Computed values

## cubic Rh in Fm-3m, No. 225, (7 7 -1) facet, unreconstructed, vicinal to (110)
GGA-PBEsol results
remark: not checked against measurements
workfunction: 4.8 eV